Calculated properties

DFT (r2SCAN) gives hexagonal scandium titanium tin carbide (ScTiSnC) [P63mc] a bare intraband plasma frequency ħω_p of 3.63 eV, a smallest principal Drude plasma energy ħω_p of 1.29 eV, a lowest plasmon energy ħω_pl of 6.86 eV, a solar absorptivity of the opaque material of 46 %, a daylight transmission at 10 nm thickness of 27 % and an energy width ΔE of the hyperbolic window of 0.00 eV. DFT (r2SCAN) predicts that hexagonal gallium zirconium nitride (GaZr3N2) [P63/mmc] has a bare intraband plasma frequency ħω_p of 3.03 eV, a lowest plasmon energy ħω_pl of 15.14 eV, a plasmonic quality factor −ε1/ε2 at 633 nm of 0.08, a solar absorptivity of the opaque material of 39 %, a daylight transmission at 10 nm thickness of 20 % and an energy width ΔE of the hyperbolic window of 0.00 eV.